DFT results

We ran WC on ScInGa2O6 (space group R3) and found that its excess enthalpy over a mechanical mixture of R3 ScIn3O6 and R3 ScGa3O6 is 8.228 meV/atom.